r2SCAN+rVV10 run on freestanding Hf0.5Zr0.5O2 membrane with (100) faces and 6 cation layers, derived from the antipolar orthorhombic Pbca polymorph, Miller indices referred to a 10.0 × 5.2 × 5.1 Å cell, alternating Hf and Zr planes, 1 HCl adsorbed per 27 Å² cell on each surface (remark: not checked against measurements) finished: effective coordination number in cation layer 1 (counted from the surface, mean of both faces) = 6.3, effective coordination number in cation layer 2 (counted from the surface, mean of both faces) = 6.8, effective coordination number in cation layer 3 (counted from the surface, mean of both faces) = 6.9